Calculated properties

crystal	symmetry	case	functional	remark	result
CsRbTeF6	P3	-	PBEsol+D3(BJ)	doubtful	hole mass (harmonic mean over directions) 6.804 m_e
NiZn	R-3m	-	vdW-DF-C09	-	density of states within about 0.2 eV of the Fermi level 0.726 states/eV per atom
Ba3AlO5	I4/mcm	-	DFT-PBEsol	-	formation energy -2.66 eV per atom
Nb<sub>2</sub>ScK<sub>3</sub>O<sub>8</sub>	P-3m1	-	DFT-r2SCAN	-	volume 16.3 Å³ per atom
La<sub>5</sub>Si	Cmmm	-	PET-OMat-S (machine-learned potential)	-	shear modulus (Hill average) 17.50 GPa; Young's modulus (Hill average) 45.24 GPa; Poisson's ratio (Hill average) 0.293; longitudinal speed of sound in a polycrystal 3.070 km/s; transverse speed of sound in a polycrystal 1.661 km/s; elastic Debye temperature 174.7 K
WTiSi	P4/nmm	-	DFT-HSE06	-	volume 15.5 Å³ per atom
vanadium diphosphide	C2/m	under uniaxial strain of +0.8% in the [001] direction	PBEsol+DMFT	-	largest lasting moment of a d shell in the paramagnet 0.096 μB; largest instantaneous moment of a d shell 1.790 μB; mass enhancement of the quasiparticles 1.158
SnNi<sub>4</sub>Y	Cmmm	-	DFT (LDA)	-	density of states within about 0.2 eV of the Fermi level 0.760 states/eV per atom
AgTlGeSe4	I-4	-	DFT-r2SCAN	-	density 6.134 g/cm³; mean distance to the nearest neighbour 2.466 Å; lattice constant a 5.810 Å; lattice constant c 11.24 Å; mean distance from the Tl site to its 4 nearest neighbours 2.702 Å
Pt10PdAu	C2/m	-	PET-OMat-S (machine-learned potential)	-	shear modulus (Hill average) 41.33 GPa; Young's modulus (Hill average) 117.0 GPa; highest zone-centre vibration of the computed cell 191.4 cm⁻¹; energy of mixing from Pt5Pd and Pt5Au in the Cmmm structure 3.715 meV/atom; Poisson's ratio (Hill average) 0.415; longitudinal speed of sound in a polycrystal 3.796 km/s
InCuSiTe<sub>4</sub>	I-4	-	MACE-MPA-0 (machine-learned potential)	-	formation energy -0.21 eV per atom
Ag2ZrCl6	R-3	+2% biaxial strain in the (0001) plane	PET-MAD-S 1.6+D3(BJ) (machine-learned potential)	-	energy relative to the unstrained cell 2.131 meV/atom; mean in-plane stress, positive in tension 0.662 GPa
LiYLa<sub>4</sub>S<sub>8</sub>	I-4	-	DFT-r2SCAN	-	hole mass (harmonic mean over directions) 0.856 m_e; highest zone-centre vibration of the computed cell 299.6 cm⁻¹
In<sub>2</sub>Ag<sub>2</sub>MgBa	P-3m1	-	SG4	-	volume 25.7 Å³ per atom
ordered Cu<sub>2</sub>GeSe<sub>0.5</sub>S<sub>0.5</sub>Te<sub>2</sub>	Cm	-	PBEsol+D3(BJ)	-	density of states within about 0.4 eV of the Fermi level 0.307 states/eV per atom
ordered In<sub>0.5</sub>Al<sub>0.5</sub>Se	Cm	-	PET-OMAD-S+D3(BJ) (machine-learned potential)	doubtful: it relaxed to a cell whose proportions differ from the given one's by over 8%	formation energy -0.58 eV per atom
BeCs<sub>2</sub>O<sub>2</sub>	I4/mmm	-	HSEsol	-	calculated band gap 4.20 eV
BiNi<sub>6</sub>Sb	Cmmm	-	DFT-PBEsol	-	density of states within about 0.4 eV of the Fermi level 0.915 states/eV per atom; shear modulus (Hill average) 48.12 GPa; Young's modulus (Hill average) 132.3 GPa; highest zone-centre vibration of the computed cell 251.8 cm⁻¹; energy of mixing from Ni3Sb and Ni3Bi in the I4/mmm structure 5.016 meV/atom; Poisson's ratio (Hill average) 0.375
Nb<sub>3</sub>S<sub>2</sub>	I4/mmm	-	rVV10	without LO-TO splitting	highest zone-center phonon frequency 310 cm⁻¹
TaNbRu4Rh2	P4/mmm	-	DFT-HSE06	-	density of states within about 0.2 eV of the Fermi level 0.769 states/eV per atom
ordered Mg<sub>0.5</sub>Cd<sub>0.5</sub>S	R3m	pressure: 6 GPa	DFT-PBEsol	-	lowest optical phonon at the zone centre (negative if imaginary) 41.41 cm⁻¹; mean lattice thermal conductivity at 300 K 4.717 W/(m K); lattice thermal conductivity across the c axis at 300 K 5.272 W/(m K); lattice thermal conductivity along the c axis at 300 K 3.607 W/(m K); mean lattice thermal conductivity at 300 K with a single isotope of each element 4.772 W/(m K)
rock-salt yttrium mononitride	-	under uniaxial strain of -1.5% in the [001] direction	optB88-vdW	-	lowest optical phonon at the zone centre (negative if imaginary) 166.0 cm⁻¹
Pt<sub>2</sub>ZrS<sub>2</sub>Te<sub>4</sub>	P3m1	-	DFT (LDA)	-	calculated band gap 0.00 eV
ordered Ga<sub>0.75</sub>Al<sub>0.25</sub>N	Cm	-	DFT-PBEsol	doubtful	mean electronic relative permittivity 9.227; long-wavelength refractive index (mean over directions) 3.038
FeRuTiSc	F-43m	using the ScZrRuFe cell parameters	DFT-PBEsol	without LO-TO splitting	highest zone-center phonon frequency 254 cm⁻¹
AgPdLuMg	F-43m	-	DFT (LDA)	-	volume 18.0 Å³ per atom
VSe	P63/mmc	-1.6% biaxial strain in the (0001) plane	DFT-HSE06	not the ground state	largest spin moment on one atom 2.726 μB; energy relative to the unstrained cell 4.834 meV/atom; mean in-plane stress, positive in tension -2.523 GPa
Pb<sub>3</sub>Mg<sub>2</sub>S<sub>3</sub>Se<sub>2</sub>	R-3m	-	HISS	-	calculated smallest direct gap 1.623 eV; hole mass (harmonic mean over directions) 0.257 m_e
Pd<sub>2</sub>ZrLaSb<sub>2</sub>	P-3m1	-	r2SCAN+SOC	-	volume 22.7 Å³ per atom
PtCa<sub>2</sub>O<sub>4</sub>	Cmmm	-	rMS-RPBEl	-	formation energy -1.87 eV per atom
Os<sub>2</sub>B<sub>3</sub>	P6<sub>3</sub>/mmc	-	SCAN+rVV10	-	formation energy -0.21 eV per atom
AlNiCrTi	F-43m	under uniaxial strain of -2.4% in the [001] direction	DFT (LDA)	-	net magnetic moment 0.60 μB per atom